Ca3Bi2O (Cmcm), (150) surface; r2SCAN+rVV10; workfunction 3.8 eV
orthorhombic WCoB (Pnma, No. 62), (210) facet, NSP calculation; r2SCAN; workfunction 5.0 eV
CaAgBi (Pnma), (101) surface; r2SCAN+rVV10; workfunction 3.1 eV
orthorhombic WSi2 (Pnma, No. 62), (011) facet; r2SCAN; workfunction 4.9 eV [lab value: WSi2 (I4/mmm): work function = 4.7 eV (300 K)]
CaScO2 (R-3m), (10-14) surface; r2SCAN; workfunction 3.1 eV
hexagonal Zr2Os3Zn (P63/mmc, No. 194), (0001) facet; r2SCAN; workfunction 3.7 eV
tetragonal TaCo6Ni (P4/mmm, No. 123), (113) facet; r2SCAN; workfunction 4.7 eV
orthorhombic V3B4 (Immm, No. 71), (001) facet; r2SCAN; workfunction 3.9 eV
monoclinic ZnGeSb2 (P21/c, No. 14), (011) facet; r2SCAN+rVV10; workfunction 4.3 eV
Y2FeRu (I4/mmm), (211) surface; r2SCAN; workfunction 3.2 eV
orthorhombic WOs (Pmma, No. 51), (001) facet; r2SCAN; workfunction 4.9 eV
orthorhombic MgCoNi (Imma, No. 74), (013) facet; r2SCAN; workfunction 4.0 eV
hexagonal WRe2Os2C2 (P63/mmc, No. 194), (0001) facet; r2SCAN; workfunction 5.2 eV
BiAuSe2 (C2/m), (010) surface; r2SCAN+rVV10; workfunction 5.0 eV
La2Th3 (I4/mmm), (110) surface; r2SCAN+rVV10; workfunction 3.2 eV
orthorhombic HfWSi (Pnma, No. 62), (101) facet; r2SCAN; workfunction 3.8 eV